Calculated properties

monoclinic In2AlSe2S2 (C2/m) by DFT (PBEsol) → V/N 22 A^3/atom
monoclinic SnHfSr2O6 (C2/m), in the unit cell of Sr2TiSnO6 by DFT (PBEsol) → lowest q = 0 optical phonon frequency ν_opt (minus sign if imaginary) 82.77 1/cm, average high-frequency dielectric constant 4.269, zero-frequency electronic refractive index (directional average) 2.066